Calculated properties

At the LDA level, an ordered CuTe0.5Se0.5(11-20) slab (P-6m2) (film thickness 10.1 Å) (remark: doubtful: it includes the strain energy of another functional's geometry) shows a surface energy σ of 0.59 J m-2.
At the PET-MAD-S 1.6 (machine-learned potential) level, a NbW2CN2(11-20) slab (P-6m2) (film thickness 5.8 Å) shows a surface energy σ of 3.04 J m-2.
According to r²SCAN, the (100) surface of Si2CGe (Pmn21) (10.0 Å film) (remark: doubtful: it includes the strain energy of another functional's geometry) has a surface energy σ of 0.59 J m-2.
At the r²SCAN level, a Zr2N(100) slab (P42/mnm) (film thickness 8.1 Å) shows a surface energy σ of 2.49 J m-2.
As measured, SrF2 (fluorite, Fm-3m) has a surface energy of 0.42 J/m² (controlled cleavage). According to PET-MAD-S 1.6 (machine-learned potential), a cubic strontium fluoride(311) slab (Fm-3m) (film thickness 13.9 Å) (remark: doubtful: the cell's symmetry or starting geometry may have kept it from a lower structure) has a surface energy σ of 1.04 J m-2.
At the SCAN level, a (0001) slab of tellurium (Te) (P3121) (film thickness 8.0 Å) shows a surface energy σ of 0.63 J m-2.
At the LDA level, a B1 potassium fluoride(110) slab (film thickness 3.8 Å) (remark: doubtful: it includes the strain energy of another functional's geometry) shows a surface energy σ of 0.48 J m-2.
According to MACE-MPA-0 (machine-learned potential), an AlGa2P3(100) slab (Cmc21) (film thickness 5.8 Å) has a surface energy σ of 0.63 J m-2.
In experiments on TiC (Fm-3m), the mean surface energy is 1.19 J/m² (polycrystal). At the WC level, a B1 titanium carbide(001) slab (film thickness 12.9 Å) (remark: doubtful: it includes the strain energy of another functional's geometry) shows a surface energy σ of 1.88 J m-2.
Experiment gives TiO2 (brookite, Pbca) a mean surface energy of 1 J/m² (calorimetry). According to r²SCAN, a brookite titanium dioxide(010) slab (Pbca) (film thickness 4.6 Å) (remark: doubtful: it includes the strain energy of another functional's geometry) has a surface energy σ of 0.89 J m-2.
According to GGA-PBEsol, the (110) surface of Ru2FeSn (Fm-3m) (4.3 Å film) has a surface energy σ of 1.91 J m-2.
At the PBE+D3(BJ) level, an ordered Mg0.25Cd0.25Zn0.5S(11-20) slab (P3m1) (film thickness 5.9 Å) (remark: doubtful: it includes the strain energy of another functional's geometry) shows a surface energy σ of 0.72 J m-2.
According to r²SCAN, a Co3Ge2(11-20) slab (P-6m2) (film thickness 7.9 Å) (remark: doubtful: it includes the strain energy of another functional's geometry) has a surface energy σ of 1.45 J m-2.
In experiments on InP (F-43m), the surface energy is 0.86 J/m² ((110) face, fracture surface energy). At the PBE+rVV10L level, the (10-10) surface of wurtzite InP (P63mc) (14.4 Å film) (remark: doubtful: it includes the strain energy of another functional's geometry) shows a surface energy σ of 0.65 J m-2.
At the GGA-PBEsol level, an ordered Sc0.5Ga0.25Al0.25N(110) slab (P4/mmm) (film thickness 6.5 Å) shows a surface energy σ of 1.12 J m-2.
According to PET-OMat-S (machine-learned potential), a (100) slab of chromium tantalate (CrTaO4) (Cmmm) (film thickness 9.7 Å) has a surface energy σ of 2.00 J m-2.